DFT results

Q: What does B3LYP-D4/C-PCM give for the third transition state in the aqueous cleavage of the Si-N bond of Si(OSiH3)(NH2)2-NHSiH3 (a cluster model of silicon oxynitride) by HF2⁻ (3 further explicit waters, etchant at 1 mol/L, associative path; at this point: H transfer)?
A: The internuclear distance of the scissile Si–N bond to the leaving group is 1.994 Å and the imag. freq. (abs. value) is 790 1/cm.

Q: What does B3LYP-D4/C-PCM give for the fourth transition state in the aqueous cleavage of the Si-N bond of Si(NHSiH3)2F-NHSiH3 (a cluster model of silicon nitride) by NH3 (3 further explicit waters, etchant at 1 mol/L, associative path; at this point: Si-N breaks)?
A: The internuclear distance of the scissile Si–N bond to the leaving group is 2.628 Å and the imag. freq. (abs. value) is 108 1/cm.

Task: estimate the B3LYP-D4/C-PCM result for the fourth intermediate in the aqueous cleavage of the Si-N bond of SiF3-NHSiH3 (a cluster model of silicon nitride) by NH2OH (by its O) (3 further explicit waters, etchant at 1 mol/L, associative path; at this point: adduct).
Answer: internuclear distance of the scissile Si–N bond to the leaving group 1.961 Å

Task: estimate the ωB97X-D3(BJ) result for the gas-phase reaction Si(CH3)3(NHSi(CH3)3) + SiF(OH)(OSiH3)2 → Si(CH3)3(OSiF(OSiH3)2) + Si(CH3)3(NH2) (second reactant: a molecular model of a silanol beside a fluoride; surface modeled: silica).
Answer: length of the reacting Si–N bond in the first reactant 1.73 Å, Mayer bond order of the reacting Si-N bond in the first reactant 1.08, Hirshfeld partial charge on Si at the reaction center of the first reactant 0.42 e, internuclear distance of the reacting H–O bond in the second reactant 0.96 Å and H-O Mayer BO (reacting bond, reactant 2) 0.93

Q: What does B3LYP-D4/C-PCM give for the first intermediate in the aqueous cleavage of the Si-N bond of Si(OSi(OH)3)(OH)2-NHSiH3 (a cluster model of nitride with silica on it) by acid hydrolysis with H3O⁺ (3 further explicit waters, etchant at 1 mol/L, associative path; at this point: adduct)?
A: The internuclear distance of the scissile Si–N bond to the leaving group is 1.947 Å.

Q: What does B3LYP-D4/C-PCM give for the first transition state in the aqueous cleavage of the Si-N bond of SiH(NH2)2-NHSiH3 (a cluster model of hydrogen-rich nitride or polysilazane) by acid hydrolysis with H3O⁺ (3 further explicit waters, etchant at 1 mol/L, associative path; at this point: Si-O forms)?
A: The internuclear distance of the scissile Si–N bond to the leaving group is 1.703 Å, the imag. freq. (abs. value) is 40 1/cm, the internuclear distance of the nascent Si–O bond is 2.630 Å and the forming bond–leaving group bond angle is 85 degrees.

Task: estimate the B3LYP-D4/C-PCM result for the second intermediate in the aqueous cleavage of the Si-N bond of SiF-NH at a corner of the cage Si4(NH)6, whose other corners bear H (a cluster model of silicon nitride) by H3PO4 (3 further explicit waters, etchant at 1 mol/L, associative path; at this point: adduct).
Answer: internuclear distance of the scissile Si–N bond to the leaving group 2.086 Å, d(Si–O) of the new bond 1.665 Å and bond angle between the newly attached and departing groups 82 degrees

Task: estimate the B3LYP-D4/C-PCM result for the fifth transition state in the aqueous cleavage of the Si-N bond of SiH2(NH2)-NHSiH3 (a cluster model of hydrogen-rich nitride or polysilazane) by water (helped by H3PO4) (3 further explicit waters, etchant at 1 mol/L, associative path; at this point: Si-O breaks).
Answer: internuclear distance of the scissile Si–N bond to the leaving group 1.994 Å and imag. freq. (abs. value) 94 1/cm

Q: What does ωB97X-D3(BJ) give for the transition state of the gas-phase protolysis Si(CH3)3(N(CH3)2) + N2H4 → Si(CH3)3(NHNH2) + HN(CH3)2 (on the S = 0 spin surface)?
A: The Si···N separation in the bond undergoing cleavage is 1.91 Å, the bond order (Mayer) of the Si–N bond undergoing cleavage is 0.74, the H···N separation in the bond undergoing cleavage is 1.39 Å, the bond order (Mayer) of the H–N bond undergoing cleavage is 0.38, the distance between the Si and N atoms of the bond being made is 2.16 Å and the Mayer bond order of the forming Si-N bond is 0.57.

Q: What does B3LYP-D4/C-PCM give for the first intermediate in the aqueous cleavage of the Si-N bond of Si(OH)3-NHSi(CH3)3 (a cluster model of SiCN) by OH⁻ (3 further explicit waters, etchant at 1 mol/L, associative path; at this point: adduct)?
A: The internuclear distance of the scissile Si–N bond to the leaving group is 1.759 Å.

Q: What does B3LYP-D4/C-PCM give for IM2 along the aqueous-phase pathway for Si–N bond breaking by the OH⁻ anion in the Si(NH2)(OH)2-NH2 cluster model of silicon nitride (3 further explicit waters, etchant at 1 mol/L, associative path; at this point: adduct)?
A: The internuclear distance of the scissile Si–N bond to the leaving group is 1.725 Å.

Task: estimate the B3LYP-D4/C-PCM result for the fourth intermediate in the aqueous cleavage of the Si-N bond of Si(NH2)2F-NH2 (a cluster model of silicon nitride) by acid hydrolysis with H3O⁺ (3 further explicit waters, etchant at 1 mol/L, associative path; at this point: adduct).
Answer: internuclear distance of the scissile Si–N bond to the leaving group 1.943 Å, d(Si–O) of the new bond 1.640 Å and bond angle between the newly attached and departing groups 94 degrees

Task: estimate the B3LYP-D4/C-PCM result for the third intermediate in the aqueous cleavage of the Si-N bond of Si(NH2)(OH)2-N(SiH3)2 (a cluster model of silicon nitride) by HF (3 further explicit waters, etchant at 1 mol/L, associative path; at this point: adduct).
Answer: internuclear distance of the scissile Si–N bond to the leaving group 2.143 Å, d(Si–F) of the new bond 1.652 Å and bond angle between the newly attached and departing groups 84 degrees

Task: estimate the B3LYP-D4/C-PCM result for the second transition state in the aqueous cleavage of the Si-N bond of SiF3-N(SiH3)2 (a cluster model of silicon nitride) by HF with acetic acid (3 further explicit waters, etchant at 1 mol/L, its parts already together, associative path; at this point: H transfer).
Answer: internuclear distance of the scissile Si–N bond to the leaving group 1.809 Å and imag. freq. (abs. value) 1010 1/cm

Q: What does B3LYP-D4/C-PCM give for the sixth transition state in the aqueous cleavage of the Si-N bond of Si(OSiH3)(NH2)2-NHSiH3 (a cluster model of silicon oxynitride) by HF with H3O⁺ (3 further explicit waters, etchant at 1 mol/L, its parts already together, associative path; at this point: Si-N breaks)?
A: The internuclear distance of the scissile Si–N bond to the leaving group is 2.827 Å and the imag. freq. (abs. value) is 74 1/cm.

Q: What does B3LYP-D4/C-PCM give for the eighth transition state in the aqueous cleavage of the Si-N bond of Si(NH2)2F-NHSiH3 (a cluster model of silicon nitride) by H2O2 (keeping its O-O bond) (3 further explicit waters, etchant at 1 mol/L, associative path; at this point: Si-N breaks)?
A: The internuclear distance of the scissile Si–N bond to the leaving group is 2.949 Å and the imag. freq. (abs. value) is 40 1/cm.

Q: What does B3LYP-D4/C-PCM give for the first-formed intermediate en route to Si-N bond rupture when HF attacks Si(NH2)3-NHSi(NH2)3 (a cluster representing silicon nitride) in water (3 further explicit waters, etchant at 1 mol/L, associative path; at this point: adduct)?
A: The internuclear distance of the scissile Si–N bond to the leaving group is 1.751 Å, the d(Si–F) of the new bond is 1.725 Å and the bond angle between the newly attached and departing groups is 92 degrees.

Q: What does B3LYP-D4/C-PCM give for the fourth transition state in the aqueous cleavage of the Si-N bond of Si(NH2)(OH)2-N(SiH3)2 (a cluster model of silicon nitride) by water (helped by H3PO4) (3 further explicit waters, etchant at 1 mol/L, associative path; at this point: Si-N breaks)?
A: The internuclear distance of the scissile Si–N bond to the leaving group is 2.398 Å and the imag. freq. (abs. value) is 201 1/cm.

Q: What does B3LYP-D4/C-PCM give for the fourth transition state in the aqueous cleavage of the Si-N bond of Si(NH2)3-N(SiH3)2 (a cluster model of silicon nitride) by F⁻ with NH4⁺ (3 further explicit waters, etchant at 1 mol/L, its parts already together, associative path; at this point: Si-N breaks)?
A: The internuclear distance of the scissile Si–N bond to the leaving group is 2.965 Å and the imag. freq. (abs. value) is 65 1/cm.

Q: What does ωB97X-D3(BJ) give for the transition state of the gas-phase reaction Si(CH3)3(NHSi(CH3)3) + Si(OH)(OSiH3)3 → Si(OH)(CH3)3 + Si(CH3)3(NHSi(OSiH3)3) (singlet path; second reactant: a molecular model of a lone silanol; surface modeled: silica)?
A: The distance between the Si and N atoms of the bond being made is 1.80 Å and the Mayer bond order of the forming Si-N bond is 0.89.

Q: What does B3LYP-D4/C-PCM give for the third transition state in the aqueous cleavage of the Si-N bond of Si(NH2)3-NHSiF3 (a cluster model of silicon nitride) by HF with H3O⁺ (3 further explicit waters, etchant at 1 mol/L, its parts already together, associative path; at this point: H transfer)?
A: The internuclear distance of the scissile Si–N bond to the leaving group is 1.743 Å and the imag. freq. (abs. value) is 248 1/cm.

Task: estimate the ωB97X-D3(BJ) result for the activated complex in the gas-phase protolytic reaction between SiH3N(CH3)2 and CH3OH that yields SiH3OCH3 and HN(CH3)2 (on the S = 0 spin surface).
Answer: Si···N separation in the bond undergoing cleavage 1.86 Å, bond order (Mayer) of the Si–N bond undergoing cleavage 0.79, H···O separation in the bond undergoing cleavage 1.24 Å, bond order (Mayer) of the H–O bond undergoing cleavage 0.46, distance between the Si and O atoms of the bond being made 2.07 Å and Mayer bond order of the forming Si-O bond 0.48

Q: What does B3LYP-D4/C-PCM give for the first intermediate in the aqueous cleavage of the Si-N bond of SiF3-NHSiH3 (a cluster model of silicon nitride) by HF with acetic acid (3 further explicit waters, etchant at 1 mol/L, its parts already together, associative path; at this point: adduct)?
A: The internuclear distance of the scissile Si–N bond to the leaving group is 1.711 Å.

Task: estimate the B3LYP-D4/C-PCM result for the first transition state in the aqueous cleavage of the Si-N bond of Si(NHSiH3)(OSiH3)(OH)-NHSiH3 (a cluster model of silicon oxynitride) by OH⁻ (3 further explicit waters, etchant at 1 mol/L, associative path; at this point: Si-O forms).
Answer: internuclear distance of the scissile Si–N bond to the leaving group 1.715 Å, imag. freq. (abs. value) 135 1/cm, internuclear distance of the nascent Si–O bond 2.629 Å and forming bond–leaving group bond angle 80 degrees